{"formula": "α-cristobalite SiO2(101) with 4.9 single silanols per nm²", "case": "band of the C-C stretch of CH bonded to two C and Ru (the lower in wavenumber of 2 such; one mode per cell) at the reacting site after the step O-H* + RuCpEt(CO)2 → O-Ru(C5H5)(CO)2* + C2H6, 1.6 nm² cell", "xc": "PBEsol", "remark": "not checked against measurements; the product may have lower forms", "integrated IR absorption intensity per cell, polarised along the surface normal [km/mol]": 2.5}